Calculated properties

| Compound | Space group | Case | Method | Remark | Result |
|---|---|---|---|---|---|
| B₄C | Cm | N substituting for C, site 2a, first coordination shell 4 × B, average site–B distance 1.56 Å | r²SCAN with HSE06 band edges | the host's gap may be too narrow; this method missed its lab check | transition level above valence band (+1/-1) 2.70 eV; transition level below conduction band (+1/-1) 1.09 eV |
| wet-etch step in which aqueous OH⁻ breaks the Si-H bond of the silicon model cluster Si(SiH₃)₃-H | - | 3 additional explicit water molecules, 1 M etchant, associative mechanism | LC-ωPBE-D3(BJ)/SMD//B3LYP-D4 | this method missed its lab check | Gibbs energy barrier at 25 °C (largest rise from the reactants or any minimum reached first) 79.0 kJ/mol; log10 of the Eyring rate per bond in s⁻¹ (25 °C, 1 mol/L of etchant) -1.1 |
| the reaction CCHCHC(CH)CHC* → CCHCHCCHC* + CH* on Ru(0001) | - | - | optB88-vdW//rev-vdW-DF2 | not checked against measurements | reaction energy (each species adsorbed separately) -0.47 eV |
| Pb₂Mg₂Ba | P4/nmm | structure optimized with r2SCAN | LAK | - | ballistic conductance per area (across the (001) plane) 0.0477 ×10¹⁵ S/m²; ballistic conductance per area (across the (100) plane) 0.333 ×10¹⁵ S/m²; ballistic conductance per area (across the (110) plane) 0.289 ×10¹⁵ S/m²; ballistic conductance per area (across the (101) plane) 0.310 ×10¹⁵ S/m²; ballistic conductance per area (across the (111) plane) 0.279 ×10¹⁵ S/m² |
| isolated system of one neutral rubidium atom and one neutral silver atom | - | lowest electronic state found, relative to the separated-atom limit | scalar-relativistic MP2 | not checked against measurements | interaction energy (0.45 Å apart) 3531.3 eV; interaction energy (0.5 Å apart) 2545.6 eV; interaction energy (0.6 Å apart) 1439.0 eV; interaction energy (0.7 Å apart) 869.2 eV; interaction energy (0.8 Å apart) 531.5 eV; interaction energy (0.9 Å apart) 323.0 eV |
| amorphous SiO₂ film surface with an areal OH density of 4.1/nm² | - | RuO4 adsorbed on a full inhibitor layer of trimethoxy(propyl)silane (bound by Si(nPr)(OMe)3 + H* → SiC5H13O2* + CH4O; 2.8 per nm²), supercell area of 1.45 nm² | optB88-vdW//r²SCAN+rVV10 | not checked against measurements; one patch of a glass that a learned potential made; the slab has a lower form | molecular adsorption energy (negative if bound) -0.44 eV |
| a-Ga-Zn-O (cation ratio Ga:Zn = 1:2) | - | O atom (bonded to 1 Ga and 2 Zn; 3.46 Å from the defect) at interstitial H (charge +1; as a hydroxyl; nearest metals Zn at 2.5 Å, Zn at 2.7 Å, Zn at 2.8 Å, Ga at 2.8 Å and Ga at 3.1 Å) | LAK on r²SCAN geometries | such values missed their lab check; a learned potential made the glass; includes a lasting rearrangement of the glass | quadrupole coupling C_Q of ¹⁷O 2.89 MHz |
| rearranged form of amorphous Al2O3 with OH, after adsorbing 7.2 HF per nm² | - | reaction HF(g) → HF(surface, split or whole), 1.11 nm² cell | HSE06//r²SCAN+rVV10 | not checked against measurements; a rebuilt layer, which a real surface needn't reach; one patch of a glass that a learned potential made | mean reaction energy (from zero up to this coverage) -1.16 eV; mean reaction energy (from 5.4 per nm² up to this coverage) -1.05 eV |
| MoSi₂ | - | (2 2 -1) surface plane, C11b structure, unreconstructed, vicinal to (110), second lowest-energy edge termination in PBEsol at midway chemical potentials, whose least coordinated atom is Si with 5 neighbours, stoichiometric | LDA on rescaled PBEsol geometries | not checked against measurements | work function 4.5 eV |
| AcOOH-mediated oxidation of the silicon model compound SiF₃–SiH₃ at its Si–Si bond in water | - | 1 M etchant, +3 explicit H2O, multi-step oxidation | PBE0-D3(BJ)/SMD//B3LYP-D4 | this method missed its lab check | Gibbs energy of the reactant complex relative to the separated reactants (25 °C) 30.8 kJ/mol; Gibbs energy of the first transition state relative to the separated reactants (Si-O forms and H transfer, 25 °C) 37.2 kJ/mol; Gibbs energy of the intermediate relative to the separated reactants (adduct, 25 °C) 26.4 kJ/mol; Gibbs energy of the second transition state relative to the separated reactants (Si-O forms, Si-Si breaks, O-O breaks and H transfer, 25 °C) 39.0 kJ/mol; Gibbs energy of the product complex relative to the separated reactants (25 °C) -496.4 kJ/mol |
| otherwise H-covered Si(110) | - | band of the Si-H stretch of SiH bonded to three Si (2 modes per cell) at the reacting site before the step Cl* + H* → HCl(g) (at two bonded surface atoms (Si-Cl and Ge-H)), 1.3 nm² cell | r²SCAN+rVV10 | not checked against measurements; this method's intensities are noisy on Si and Ge, and weak ones by twofold or more | infrared intensity (per cell, field normal to the surface) 15 km/mol |
| unsupported 6-cation-layer HfO₂ (001) slab cleaved from the tetragonal P42/nmc phase | - | clean surfaces, biaxial strain ε = -3%, indices of the 3.6 × 3.6 × 5.2 Å bulk cell | r²SCAN+rVV10 | not checked against measurements | spacing between cation layers 1 and 2 (counted from the surface, mean of both faces) 2.673 Å; spacing between cation layers 2 and 3 (counted from the surface, mean of both faces) 2.645 Å; spacing between cation layers 3 and 4 (counted from the surface, mean of both faces) 2.637 Å |
| Mo(110) with Al in a quarter of its top layer | - | - | r²SCAN+rVV10 | the added element's arrangement is assumed | work function 4.6 eV |
| 4H-SiC | - | Co interstitial defect, M_tot = 2 μ_B at q = +1, M_tot = 1 μ_B at q = 0, metastable state at q = 0 | r²SCAN | one charge is never the lowest (negative U); one vibration describes it poorly; such values missed their lab check | Huang Rhys factor (charge +1, from the geometry of charge 0) 35; effective phonon energy (charge +1, along the +1/0 configuration coordinate) 24 meV; effective phonon energy (charge 0, along the +1/0 configuration coordinate) 23 meV; emission width at 0 K (hole capture at charge 0) 0.28 eV |
| C interstitial in the (011) twin boundary of TiSi₂ with the C54 structure | - | one solute atom per 1.13 nm², Miller indices for the setting with short a, intermediate b and long c | r²SCAN | not checked against measurements; the fracture surfaces are metastable | Rice-Wang change in the work of separation per solute atom (negative if embrittling) (solute at its most stable site on either fracture surface) -1.99 eV; change in the work of separation per area (solute at its most stable site on either fracture surface) -0.28 J/m²; free-surface segregation energy from an interstitial site in bulk TiSi2 (negative if bound) (solute at its most stable site on either fracture surface) -2.13 eV |
| one tungsten atom incorporated in gamma-phase TiAl at the aluminum lattice site 2.7 Å below the (110) surface terminated by aluminum | - | planes indexed using the cell with four atoms | rev-vdW-DF2 | - | height of W above the clean surface's top atoms -2.75 Å; displacement of W from the lattice site 0.01 Å; distance from W to the nearest Ti 2.76 Å; distance from W to the nearest Al 2.80 Å; Bader charge of W -1.96 e; largest displacement of a host atom 0.09 Å |
| cubic GaAs | - | P substituting for Ga, charge state +2, free-carrier scattering neglected | PBEsol (partly with r²SCAN force constants) + T-matrix and Boltzmann transport | the same calculation in r2SCAN missed its lab check on dopants that give free carriers; the defect's scattering is probably a little low | threshold defect concentration (lowering the lattice thermal conductivity at 300 K by 10%) 3.3e+19 cm⁻³; threshold defect concentration (lowering the lattice thermal conductivity at 300 K by 50%) 7.4e+20 cm⁻³ |
| the reaction CHCC* → CH* + C2* on Co/Si-terminated CoSi(100) | - | - | harmonic transition-state theory on rev-vdW-DF2 | this method missed its lab check on barriers | log10 of the forward rate constant in s⁻¹ (200 °C) -3.5; log10 of the forward rate constant in s⁻¹ (300 °C) -0.6; log10 of the forward rate constant in s⁻¹ (400 °C) 1.5; log10 of the backward rate constant in s⁻¹ (300 °C, per site at unit coverages) 3.7 |
| asymmetric 21.8° grain boundary (1 -5 3)/(1 -17 5) (Σ21) in CsCl-type RhAl | - | - | r²SCAN | - | radius of the largest interstitial hole, to the nearest nucleus 2.15 Å |
| reaction AlCl* → Al* + Cl* on Al/Ni-terminated NiAl(110) precovered with 10.7 O per nm² | - | A = 0.94 nm² | RPBE//rev-vdW-DF2 | the surface itself rearranges; only an estimate, as no saddle converged; the top lies below the separated reactants or products | activation barrier from the adsorbed reactant 1.16 eV; reverse activation barrier from the separately adsorbed products -0.56 eV |
| a-In₂O₃ | - | O atom (bonded to 4 In at 2.09 to 2.32 Å) (the higher in coupling of 2 such), quenched sample no. 2, free of defects | r²SCAN with semicore states | such values missed their lab check; a learned potential made the glass | quadrupole coupling C_Q of ¹⁷O -1.97 MHz |
| diamond (C) | - | P interstitial defect | DD-RSH-CAM | - | distance from the P atom to its nearest neighbour, C (charge +1) 1.70 Å; distance from the P atom to its nearest neighbour, C (charge 0) 1.67 Å; distance from the P atom to its nearest neighbour, C (charge -1) 1.53 Å |
| Nb | Im-3m | free-standing 0.45 nm diameter [110] nanowire, 4 atoms per repeat | r²SCAN | its spin cancels within each atom; magnetic here, unlike the bulk, perhaps spuriously; another spin state competes | largest atomic magnetic moment 0.01 μB; lowest atomic magnetic moment (negative if opposed to the largest) -0.01 μB; net sum of the atomic magnetic moments (per 4-atom cell) 0.00 μB |
| Sb_3 on single-layer WSe₂ | - | best structure from the search, no reaction with the substrate | rev-vdW-DF2 | the same calculation in r2SCAN+rVV10 missed its lab check; a cluster changed between flat and heaped in this method | binding energy per atom against isolated adatoms (positive if bound) 1.80 eV; energy to detach one atom as an isolated adatom 2.34 eV; binding energy per atom against free atoms (positive if bound) 2.10 eV |